Calculated properties

At the rev-vdW-DF2 level, CCH2CHCC adsorbed on Ir(100) shows a shortest bond from adsorbate C to surface Ir of 1.92 Å, a longest C-C bond length within the adsorbate of 1.53 Å and a C-H bond length within the adsorbate of 1.10 Å.